Simulation summary

DFT-PBEsol gives HfTiZn2 [P4/mmm] (remark: doubtful: the cell and its end members may not have kept one structure) an energy of mixing from TiZn and HfZn in the P4/mmm structure of 25.75 meV/atom.